Simulation summary

MoReS4 in Cm, sheet, 2 layers
functional: PBE+D3(BJ)
cleaving energy: 0.59 J/m2

ZnGeCl6 in C2, sheet, 1 layer
functional: r²SCAN+D3(BJ)
cleaving energy: 0.19 J/m2

rhombohedral carbon in R-3m, freestanding sheet, 3 layers
functional: rev-vdW-DF2
cleaving energy: 0.36 J/m2

orthorhombic thallous iodide in Cmcm, freestanding sheet, 4 layers
functional: rev-vdW-DF2
cleaving energy: 0.33 J/m2

2H-tantalum disulphide, freestanding sheet, 3 layers
functional: PBE+D3(BJ)
cleaving energy: 0.55 J/m2

r-boron nitride in R3m, freestanding sheet, 4 layers
functional: r²SCAN+rVV10
cleaving energy: 0.41 J/m2

3R-Nb2CS2, freestanding sheet, 3 layers
functional: rev-vdW-DF2
cleaving energy: 0.42 J/m2

tellurobismuthite (dibismuth tritelluride), freestanding sheet, 1 layer
functional: r²SCAN+D3(BJ)
cleaving energy: 0.32 J/m2